Calculated properties

PET-OMAD-S (machine-learned potential) gives tetragonal RhZrMg (space group #129) (remark: without LO-TO splitting) a highest-frequency Γ mode without LO–TO splitting of 300 1/cm.
MACE-MPA-0 (machine-learned potential) gives Ca2Pd2Bi (space group C2/c) (remark: without LO-TO splitting) a highest-frequency Γ mode without LO–TO splitting of 161 1/cm.
PET-MAD-S 1.6 (machine-learned potential) gives tetragonal Mg3Si2 (space group #96) (remark: without LO-TO splitting) a highest-frequency Γ mode without LO–TO splitting of 385 1/cm.
DFT (PBEsol) gives trigonal HgNaCsF6 (space group #149) (remark: without LO-TO splitting) a highest-frequency Γ mode without LO–TO splitting of 441 1/cm.
PET-MAD-S 1.6 (machine-learned potential) gives Ti8ZnSb2 (space group C2/m) (remark: without LO-TO splitting) a highest-frequency Γ mode without LO–TO splitting of 276 1/cm.
PET-MAD-S 1.6 (machine-learned potential) gives triclinic CuAg8 (space group #2) (remark: without LO-TO splitting) a highest-frequency Γ mode without LO–TO splitting of 162 1/cm.
DFT (PBEsol) gives MnRhCoZn (space group F-43m) (remark: without LO-TO splitting) a highest-frequency Γ mode without LO–TO splitting of 254 1/cm.
DFT (PBEsol) predicts that Co2CuAl3 (space group P4/mmm) (remark: without LO-TO splitting) has a highest-frequency Γ mode without LO–TO splitting of 385 1/cm.
MACE-MPA-0 (machine-learned potential) predicts that orthorhombic Al2ZnNiIr2Zr3 (space group #38) (remark: without LO-TO splitting) has a highest-frequency Γ mode without LO–TO splitting of 278 1/cm.
MEAM (force field) gives TiPt2 (space group Immm) (remark: without LO-TO splitting) a highest-frequency Γ mode without LO–TO splitting of 283 1/cm.
EAM (force field) gives Ag7Al (space group I4/mmm) (remark: without LO-TO splitting) a highest-frequency Γ mode without LO–TO splitting of 223 1/cm.
SevenNet-0 (machine-learned potential) predicts that tetragonal LaMg5Ba4 (space group #123) (remark: without LO-TO splitting) has a highest-frequency Γ mode without LO–TO splitting of 146 1/cm.